Calculated properties

Compound  Case  Method  Remark  Percentage contribution of thallium to the conduction band minimum (CBM) [%]  CBM exchange splitting ΔEex (minority − majority) [eV]
3C-SiC (space group F-43m) with 1.56% of the C atoms replaced by Tl (7.6×10²⁰ cm⁻³)  neutral dopants arranged periodically, fixed undoped r2SCAN cell, without spin-orbit interaction  TASK on r²SCAN geometries  not checked against measurements  2.2  0.008